Simulation summary

SrCo2Ga2 (I4/mmm) by r2SCAN meta-GGA => calculated electronic band gap 0.00 eV
Rb₂PbCl₆ (#225) by HSE06 hybrid DFT => calculated electronic band gap 2.29 eV